Within LDA, ordered GeZnSe0.5Te1.5 [P4/mmm] is found to have a heat of formation of -0.14 eV/atom.

BaFe2SnO6 [P4/mmm] was studied in PBEsol, where its heat of formation equals -1.61 eV/atom.

LiSbS2 [I41/amd] was studied in r2SCAN+D3(BJ) (remark: doubtful: it includes the strain energy of another functional's geometry), where its heat of formation equals -0.84 eV/atom.

Within LDA, Ge2InGaTe5 [R3m] is found to have a heat of formation of -0.16 eV/atom.

Ca2TiTaO6 [I4/m] was studied in MACE-MPA-0 (machine-learned potential), where its heat of formation equals -3.17 eV/atom.

InNbC2 [P63mc] was studied in MACE-MPA-0+D3(BJ) (machine-learned potential), where its heat of formation equals 0.59 eV/atom.

Within PBE, ordered WSe0.75Te1.25 [P3m1] (remark: doubtful: it includes the strain energy of another functional's geometry) is found to have a heat of formation of -0.17 eV/atom.

Within PBE, Pb3Hf2SnO9 [P4mm] (remark: doubtful: it includes the strain energy of another functional's geometry) is found to have a heat of formation of -2.11 eV/atom.

As measured, AlCu (η2, C2/m) has a formation enthalpy of -39.9 kJ/mol. Within PET-OMat-S (machine-learned potential), AlCu [P63/mmc] is found to have a heat of formation of -0.03 eV/atom.

Within rev-vdW-DF2, ordered Zr0.5Ti1.5NbN3 [P4/mmm] (remark: doubtful: it includes the strain energy of another functional's geometry) is found to have a heat of formation of -1.62 eV/atom.

Within PET-OMat-S (machine-learned potential), ordered W0.25Mo0.75S2 [Pm] (remark: doubtful: it includes the strain energy of another functional's geometry) is found to have a heat of formation of -0.65 eV/atom.

When SnS2 (P-3m1) is measured, the formation enthalpy is -167 kJ/mol (298 K). SnS2 [Fd-3m] was studied in PBE+D3(BJ), where its heat of formation equals -0.53 eV/atom.

Within PBE+U, EuIr6Ge4 [P-6m2] is found to have a heat of formation of -0.40 eV/atom.

Experiment gives TiS (P63/mmc) a formation enthalpy of -65 kcal/mol, or -1.41 eV/atom (298 K). Within PBE, TiS (titanium monosulfide) [F-43m] is found to have a heat of formation of -0.95 eV/atom.

MgPbB4C4 [P2/m] was studied in SevenNet-0 (machine-learned potential), where its heat of formation equals -0.02 eV/atom.

Within PBE, YCr2Ni3 [P6/mmm] is found to have a heat of formation of -0.06 eV/atom.

Within PBEsol, Co3PtSi8 [Cmmm] is found to have a heat of formation of -0.57 eV/atom.

CoCuAl2 [P4/mmm] was studied in PBEsol (remark: doubtful: it includes the strain energy of another functional's geometry), where its heat of formation equals -0.42 eV/atom.

Within rev-vdW-DF2, Hf3VC4 [Pm-3m] is found to have a heat of formation of -0.81 eV/atom.

Within MS2, CoGe2NiSi4 [Pm] (remark: doubtful: it includes the strain energy of another functional's geometry) is found to have a heat of formation of 0.05 eV/atom.

Within vdW-DF-C09, ordered SrZr0.5Ti0.5O3 [Pmm2] (remark: doubtful: it includes the strain energy of another functional's geometry) is found to have a heat of formation of -3.58 eV/atom.

Mn5FeSi2 [Amm2] was studied in PBEsol (remark: doubtful: it relaxed to a cell whose proportions differ from the given one's by over 8%), where its heat of formation equals -0.29 eV/atom.

TiSnS4 [Cmmm] was studied in PET-OMat-S (machine-learned potential), where its heat of formation equals -0.68 eV/atom.

TiBiRu2O6 [R3] was studied in PBEsol, where its heat of formation equals -1.47 eV/atom.

Experimentally, Cu2S (phase not stated) has a formation enthalpy of -82 kJ/mol (298 K). Within r2SCAN, Cu2S [Pn-3m] is found to have a heat of formation of -0.14 eV/atom.

Mg2NiCd2Zn [F222] was studied in SCAN (remark: doubtful: it includes the strain energy of another functional's geometry), where its heat of formation equals -0.14 eV/atom.

Within PET-OMAD-S (machine-learned potential), ordered Sn0.1Si0.4Ge0.5 [I-4m2] is found to have a heat of formation of 0.04 eV/atom.

Within PET-MAD-S 1.6 (machine-learned potential), ordered ReS1.5Te0.5 [Pmn21] (remark: doubtful: it includes the strain energy of another functional's geometry) is found to have a heat of formation of -0.17 eV/atom.

CoMo3 [R-3m] was studied in PBEsol (remark: not the ground state; doubtful: it includes the strain energy of another functional's geometry), where its heat of formation equals 0.22 eV/atom.

Within MACE-MPA-0 (machine-learned potential), AuCoSe2 [R3m] is found to have a heat of formation of -0.01 eV/atom.

Within PBE+D3(BJ), ordered Ti0.5Zr0.5SSe [P3m1] is found to have a heat of formation of -1.37 eV/atom.

Within r2SCAN, V2NbMoO8 [Pm] (remark: doubtful: it includes the strain energy of another functional's geometry) is found to have a heat of formation of -2.54 eV/atom.